DFT results

Formula	Space group	Case	Theory	Remark	Length of the most stretched Zn–O bond at 14% biaxial strain [angstrom]	Length of the most stretched Zn–O bond at 15% biaxial strain [angstrom]	Length of the most stretched Zn–O bond at 16% biaxial strain [angstrom]
ZnO	P6_3mc, #186	wurtzite structure, in biaxial tension in (10-10), equal strains in the plane, free along its normal	r²SCAN	past the first instability in r2SCAN	2.220	2.281	2.658